Formula, Space group, System, Functional, Result
Sr2TiRuO6, Fm-3m, -, DFT-PBEsol, bulk modulus 190 GPa
Cd2ZnTe3, Pm, -, GW (G₀W₀@r2SCAN), calculated widest gap near the Fermi level 1.621 eV; calculated gap between filled and empty levels 1.621 eV
CuInCrS4, Imma, "Ag-on-Cu substitution (AgCu), 1 out of 4", PBEsol+DMFT, largest lasting moment of a d shell in the paramagnet 3.048 μB; largest instantaneous moment of a d shell 3.293 μB
NbMo4CuAl2, Pm, -, HSE12+SOC, density of states within about 0.4 eV of the Fermi level 0.344 states/eV per atom